We ran ωB97M-V with measured sublimation enthalpies and rev-vdW-DF2's formation energy of the solid on the reaction Ni(CH2CHCH2)2(g) + 11 AlH(CH3)2(g) → NiAl3(cr) + 2 Al(CH2CHCH2)(CH3)2(g) + 6 Al(CH3)3(g) + 11/2 H2(g) (remark: this method missed its lab check) and found that its reaction enthalpy at 298 K is -7.64 eV.
We ran ωB97M(2) with measured sublimation enthalpies and rev-vdW-DF2's formation energy of the solid on the reaction Ni(iPr-amd)2(g) + 1/2 [AlCl3]2(g) + 1/2 H2(g) → NiAl(s) + 2 CH3CH(CH3)NC(CH3)NC(CH3)CH3(g) + 3 HCl(g) (iPr-amd: N,N'-diisopropylacetamidinate) (remark: the same calculation in ωB97M-V missed its lab check) and found that its reaction enthalpy at 298 K is 3.36 eV.
We ran CCSD(T) with measured sublimation enthalpies on the reaction Mo(N(CH3)2)4(g) → Mo(s) + 8/3 CH3NCH2(g) + 2/3 N2(g) + 8/3 CH4(g) and found that its reaction enthalpy at 298 K is -1.22 eV.
When the reaction 9 MoO2Br2(g) + 13 SiCl4(g) + 26 H2(g) → Mo3Si(s) + 6 MoOBr3(g) + 12 SiO(g) + 52 HCl(g) is calculated with ωB97M-V with measured sublimation enthalpies and rev-vdW-DF2's formation energy of the solid (remark: this method missed its lab check), the reaction enthalpy at 298 K is 49.78 eV.
When the reaction Ti(CH3)Cl3(g) + 2 SiH4(g) → TiSi2(s) + 2 H2(g) + CH4(g) + 3 HCl(g) is calculated with ωB97M(2) with measured sublimation enthalpies and rev-vdW-DF2's formation energy of the solid (remark: the same calculation in ωB97M-V missed its lab check), the reaction enthalpy at 298 K is 0.33 eV.
When the reaction Ir(EtCp)(cod)(g) + AlH3(N(CH3)3)(g) → IrAl(s) + cyclo[C(CHCH3)CHCHCHCH](g) + N(CH3)3(g) + 4 C2H4(g) (cod: 1,5-cyclooctadiene) is calculated with ωB97M(2) with measured sublimation enthalpies and rev-vdW-DF2's formation energy of the solid (remark: the same calculation in ωB97M-V missed its lab check), the reaction enthalpy at 298 K is 1.75 eV.
When the reaction of WOCl4(g) with 2 H2O(g) to give W(s), 3/2 O2(g) and 4 HCl(g) is calculated with CCSD(T) with measured sublimation enthalpies, the reaction enthalpy at 298 K is 8.13 eV.
When the reaction 1/3 [CuCl]3(g) + 1/2 H2(g) → Cu(s) + HCl(g) is calculated with CCSD(T) with measured sublimation enthalpies, the reaction enthalpy at 298 K is 0.10 eV.
When the reaction Ni(tmeda)Cl2(g) → Ni(s) + tmeda(g) + Cl2(g) (tmeda: tetramethylethylenediamine) is calculated with ωB97M-V with measured sublimation enthalpies (remark: this method missed its lab check), the reaction enthalpy at 298 K is 3.09 eV.
We ran CCSD(T) with measured sublimation enthalpies on the reaction Ru(chd)(CO)3(g) + 1/3 O3(g) → Ru(s) + C6H6(g) + 3 CO(g) + H2O(g) (chd: 1,3-cyclohexadiene) and found that its reaction enthalpy at 298 K is -1.46 eV.
We ran ωB97M-V with measured sublimation enthalpies on the reaction Pt(CH2CHCH2)2(g) + 2 CH3CH2I(g) + H2(g) → Pt(s) + 5 C2H4(g) + 2 HI(g) (remark: this method missed its lab check) and found that its reaction enthalpy at 298 K is 0.82 eV.
We ran CCSD(T) with measured sublimation enthalpies and rev-vdW-DF2's formation energy of the solid on the net reaction Mo(C6H6)2 (gas) + 2 SiH3CH3 (gas) ⟶ MoSi2 (solid) + 2 C6H6 (gas) + C2H4 (gas) + 4 H2 (gas) and found that its reaction enthalpy at 298 K is -1.91 eV.